Computed values

compound; space group; method; result
Ba2SiS8O28; No. 14; r²SCAN; "elastic stiffness C11 29.6 GPa; elastic stiffness C12 13.2 GPa; elastic stiffness C13 12.3 GPa; elastic stiffness C22 31.2 GPa; elastic stiffness C23 12.7 GPa; elastic stiffness C33 33.4 GPa"
Cs2ThCl4F2; No. 12; r²SCAN+rVV10; "n(Cs 5p) per atom summed over filled states 6.0; DOS-weighted average of E − E_VBM over occupied Cs 5p states -5.50 eV; n(Th 6d) per atom summed over filled states 1.4; DOS-weighted average of E − E_VBM over occupied Th 6d states -2.08 eV; n(Th 5f) per atom summed over filled states 0.6; DOS-weighted average of E − E_VBM over occupied Th 5f states -1.42 eV"
BiP; No. 12; HSE; theoretical Eg^SOC 0.00 eV
MgGaAl; No. 187; r²SCAN; mean atomic volume 18.1 Å³ per atom